Computed values

HSE06 run on wurtzite zinc oxide (P6₃mc), Ag_Zn–Li_Zn complex, charge 0, spin 1, about Cs symmetry, nucleus: O with 3 Zn at 2.01 to 2.02 Å and 1 Ag at 2.10 Å, 2.1 Å from the atom with the most spin finished: smallest-magnitude principal value of the ¹⁷O hyperfine tensor = 4.52 MHz, ¹⁷O principal hyperfine coupling constant (middle by magnitude) = 8.41 MHz, oxygen-17 hyperfine interaction tensor eigenvalue farthest from zero = -86.9 MHz, core-polarisation term of the isotropic ¹⁷O HFCC = 28.5 MHz
HSE06 run on corundum (aluminum oxide), Mo_Al center, charge +1, spin 1, about C1 symmetry, nucleus: O with 3 Al at 1.85 to 2.01 Å and 1 Mo at 1.99 Å, 1.99 Å from the atom with the most spin finished: smallest-magnitude principal value of the ¹⁷O hyperfine tensor = -3.39 MHz, ¹⁷O principal hyperfine coupling constant (middle by magnitude) = -4.11 MHz, oxygen-17 hyperfine interaction tensor eigenvalue farthest from zero = 6.08 MHz, core-polarisation term of the isotropic ¹⁷O HFCC = 3.79 MHz